Calculated properties

Task: estimate the r2SCAN result for TaMo2C2 (R-3m).
Answer: bulk modulus 300 GPa